According to PET-OMat-S (machine-learned potential), Ba3Ti3O8 (C2/m) (+1% uniaxial strain along [100]) has a volume per atom of 14 Å^3/atom.

At the HSE06 hybrid DFT level, TiSrLiH₆ (F4̄3m) (ε_[111] = -3%, uniaxial) (remark: doubtful: the cells may be in different spin or electronic states, so their differences needn't come from the stated change) shows a highest spin magnetic moment among all atomic sites of 0.849 μB.

At the r2SCAN meta-GGA level, Ta2Nb2AsP3 (Pmm2) shows a d_max from Ta to its first coordination shell of 2.610 Å.

At the PET-MAD-S 1.6 (machine-learned potential) level, AlIn₂As₂Sb (P3m1) shows a single-crystal elastic constant C44 of 23.44 GPa, a Poisson's ratio (Voigt–Reuss–Hill average) of 0.298, an empirically estimated Vickers hardness of 3.829 GPa, an aggregate compressional wave velocity V_P of 4.146 km s⁻¹, an aggregate shear-wave velocity V_S of 2.225 km s⁻¹ and an elastic-constant Debye temperature T_D of 242.0 K.

According to LAK, Ruddlesden-Popper SnBa₂O₄ (I4/mmm) ((110) biaxial strain, ε_∥ = +3%, ε_⊥ = 0) has a calculated VBM–CBM gap of 3.3 eV.

According to DFT (PBE), Al₂CuIr (P4/mmm) has a ρ_calc of 9.495 g/cm³, a mean nearest-neighbour (NN) spacing of 2.595 Å, a unit-cell edge length a of 2.997 Å, a lattice constant c of 6.031 Å and an average nearest-neighbor distance at the 8-coordinate Ir site of 2.612 Å.

At the DFT (PBEsol) level, Ga₂YLaO₆ (R32) shows an electron band mass of 0.48 mₑ.

At the SevenNet-0 (machine-learned potential) level, Ni₂PtCo (P2/m) shows a lowest zone-centre optic mode frequency (negative when imaginary) of 75.71 1/cm.